Computed values

compound; symmetry; functional; result
Sr2Pd3AuSb4; P-4m2, No. 115; r2SCAN; "per-atom electron population of the occupied Pd(4d) states 9.4; centroid of the occupied Pd 4d PDOS (EF = 0) -3.29 eV; per-atom electron population of the occupied Au(5d) states 9.7; centroid of the occupied Au 5d PDOS (EF = 0) -4.99 eV; per-atom electron population of the occupied Sb(5s) states 1.7; centroid of the occupied Sb 5s PDOS (EF = 0) -9.63 eV"
TiNb6Rh; Cmmm; r2SCAN; "per-atom electron population of the occupied Ti(3d) states 2.8; centroid of the occupied Ti 3d PDOS (EF = 0) -1.28 eV; per-atom electron population of the occupied Nb(4d) states 4.3; centroid of the occupied Nb 4d PDOS (EF = 0) -1.89 eV; per-atom electron population of the occupied Rh(4d) states 8.1; centroid of the occupied Rh 4d PDOS (EF = 0) -3.31 eV"
YBiTe; P4/nmm; r2SCAN+rVV10; "per-atom electron population of the occupied Y(4d) states 2.0; per-atom electron population of the occupied Bi(6s) states 1.8; centroid of the occupied Bi 6s PDOS (EF = 0) -10.82 eV; per-atom electron population of the occupied Bi(6p) states 3.3; centroid of the occupied Bi 6p PDOS (EF = 0) -2.66 eV; per-atom electron population of the occupied Te(5s) states 1.7"
Cs3AsO3S; P21/m, No. 11; r2SCAN+rVV10; "per-atom electron population of the occupied Cs(5p) states 5.9; Cs 5p-band center vs. VBM (occupied states) -7.04 eV; per-atom electron population of the occupied As(4s) states 0.6; As 4s-band center vs. VBM (occupied states) -8.19 eV; per-atom electron population of the occupied As(4p) states 1.6; As 4p-band center vs. VBM (occupied states) -4.69 eV"
TaNb5Pt2; P-4m2; r2SCAN; "per-atom electron population of the occupied Ta(5d) states 3.9; centroid of the occupied Ta 5d PDOS (EF = 0) -2.55 eV; per-atom electron population of the occupied Nb(4d) states 4.2; centroid of the occupied Nb 4d PDOS (EF = 0) -2.41 eV; per-atom electron population of the occupied Pt(5d) states 8.7; centroid of the occupied Pt 5d PDOS (EF = 0) -4.49 eV"
BaPt2AlSn; P21/m, No. 11; r2SCAN; "per-atom electron population of the occupied Sn(5s) states 1.6; centroid of the occupied Sn 5s PDOS (EF = 0) -7.59 eV; per-atom electron population of the occupied Sn(5p) states 2.9; centroid of the occupied Sn 5p PDOS (EF = 0) -3.18 eV"
GdCoSi3; I4mm, No. 107; r2SCAN; "per-atom electron population of the occupied Si(3p) states 2.7; centroid of the occupied Si 3p PDOS (EF = 0) -4.18 eV"
Y5Ge3C; P63/mcm; r2SCAN; "per-atom electron population of the occupied Y(4d) states 1.9; per-atom electron population of the occupied Ge(4s) states 1.4; centroid of the occupied Ge 4s PDOS (EF = 0) -8.03 eV; per-atom electron population of the occupied Ge(4p) states 3.2; centroid of the occupied Ge 4p PDOS (EF = 0) -1.80 eV; per-atom electron population of the occupied C(2p) states 3.3"
Zr3Rh2Cu; Cmmm, No. 65; r2SCAN; "per-atom electron population of the occupied Zr(4d) states 3.0; centroid of the occupied Zr 4d PDOS (EF = 0) -2.65 eV; per-atom electron population of the occupied Rh(4d) states 8.3; centroid of the occupied Rh 4d PDOS (EF = 0) -3.24 eV; per-atom electron population of the occupied Cu(3d) states 9.7; centroid of the occupied Cu 3d PDOS (EF = 0) -3.40 eV"
NdNiGe3; Cmmm, No. 65; r2SCAN; "per-atom electron population of the occupied Ge(4p) states 2.7; centroid of the occupied Ge 4p PDOS (EF = 0) -3.42 eV"
LaY4Pd5; P4/mmm, No. 123; r2SCAN; "per-atom electron population of the occupied La(5d) states 2.2; centroid of the occupied La 5d PDOS (EF = 0) -2.19 eV; per-atom electron population of the occupied La(4f) states 0.2; centroid of the occupied La 4f PDOS (EF = 0) -1.99 eV; per-atom electron population of the occupied Y(4d) states 2.0; centroid of the occupied Y 4d PDOS (EF = 0) -2.47 eV"
Fe13Si2; P-1, No. 2; r2SCAN; "per-atom electron population of the occupied Fe(3d) states 6.8; centroid of the occupied Fe 3d PDOS (EF = 0) -2.51 eV; per-atom electron population of the occupied Si(3p) states 3.3; centroid of the occupied Si 3p PDOS (EF = 0) -4.61 eV"
monoclinic lithium indium phosphate; -; r2SCAN; "per-atom electron population of the occupied In(5s) states 0.5; In 5s-band center vs. VBM (occupied states) -6.21 eV; per-atom electron population of the occupied In(5p) states 0.8; In 5p-band center vs. VBM (occupied states) -4.61 eV; per-atom electron population of the occupied P(3p) states 1.0; P 3p-band center vs. VBM (occupied states) -4.83 eV"
Li2TeS3; P21/c, No. 14; r2SCAN; "per-atom electron population of the occupied Te(5s) states 1.8; Te 5s-band center vs. VBM (occupied states) -11.79 eV; per-atom electron population of the occupied Te(5p) states 3.1; per-atom electron population of the occupied S(3p) states 4.9; S 3p-band center vs. VBM (occupied states) -2.15 eV"
CuNiP2O7; P-1, No. 2; r2SCAN+U; "per-atom electron population of the occupied O(2p) states 5.1; O 2p-band center vs. VBM (occupied states) -3.28 eV"
CaIn2TiO6; R3, No. 146; r2SCAN; "per-atom electron population of the occupied In(5s) states 0.6; In 5s-band center vs. VBM (occupied states) -4.63 eV; per-atom electron population of the occupied In(5p) states 0.7; In 5p-band center vs. VBM (occupied states) -2.82 eV; per-atom electron population of the occupied Ti(3d) states 1.9; Ti 3d-band center vs. VBM (occupied states) -2.68 eV"
La4In5S13; Pbam; r2SCAN; "per-atom electron population of the occupied La(5d) states 1.7; per-atom electron population of the occupied La(4f) states 0.2; centroid of the occupied La 4f PDOS (EF = 0) -3.22 eV; per-atom electron population of the occupied In(5s) states 1.0; centroid of the occupied In 5s PDOS (EF = 0) -7.32 eV; per-atom electron population of the occupied In(5p) states 1.5"
YAu2ZnGa2; P-3m1, No. 164; r2SCAN; "per-atom electron population of the occupied Ga(4s) states 1.3; centroid of the occupied Ga 4s PDOS (EF = 0) -6.89 eV; per-atom electron population of the occupied Ga(4p) states 2.7; centroid of the occupied Ga 4p PDOS (EF = 0) -3.35 eV"
CsGa2PaBr8; P-1, No. 2; r2SCAN+rVV10; "per-atom electron population of the occupied Cs(5p) states 6.0; Cs 5p-band center vs. VBM (occupied states) -7.84 eV; per-atom electron population of the occupied Ga(4s) states 1.9; Ga 4s-band center vs. VBM (occupied states) -3.04 eV; per-atom electron population of the occupied Ga(4p) states 1.0; per-atom electron population of the occupied Pa(6d) states 2.6"
K3TlPu2S6; C2/m, No. 12; r2SCAN+rVV10; "per-atom electron population of the occupied Pu(5f) states 5.0; Pu 5f-band center vs. VBM (occupied states) -1.61 eV; per-atom electron population of the occupied S(3p) states 4.7; S 3p-band center vs. VBM (occupied states) -2.12 eV"
Sr3Cu4Sn4; Immm; r2SCAN; "per-atom electron population of the occupied Cu(3d) states 9.8; centroid of the occupied Cu 3d PDOS (EF = 0) -2.97 eV; per-atom electron population of the occupied Sn(5s) states 1.6; centroid of the occupied Sn 5s PDOS (EF = 0) -7.37 eV; per-atom electron population of the occupied Sn(5p) states 3.6; centroid of the occupied Sn 5p PDOS (EF = 0) -2.16 eV"
La5In2Bi2; Cmce, No. 64; r2SCAN+rVV10; "per-atom electron population of the occupied La(5d) states 2.0; centroid of the occupied La 5d PDOS (EF = 0) -1.72 eV; per-atom electron population of the occupied La(4f) states 0.1; centroid of the occupied La 4f PDOS (EF = 0) -1.28 eV; per-atom electron population of the occupied In(5s) states 1.1; centroid of the occupied In 5s PDOS (EF = 0) -5.26 eV"
Ba2AlSn2; Ibam, No. 72; r2SCAN; "per-atom electron population of the occupied Sn(5p) states 3.6; centroid of the occupied Sn 5p PDOS (EF = 0) -1.43 eV"
Zr8O3N; C2/m, No. 12; r2SCAN; "per-atom electron population of the occupied Zr(4d) states 2.8; centroid of the occupied Zr 4d PDOS (EF = 0) -1.90 eV; per-atom electron population of the occupied O(2p) states 4.9; centroid of the occupied O 2p PDOS (EF = 0) -6.97 eV; per-atom electron population of the occupied N(2p) states 4.1; centroid of the occupied N 2p PDOS (EF = 0) -5.14 eV"